Simulation summary

h-BN in P63/mmc, N on B's site next to O on N's site, at the measured lattice, charge -1, Cs symmetry, atom: the defect's N, with 2 N as neighbours by DFT-r2SCAN → ∠N–N–N 110 degrees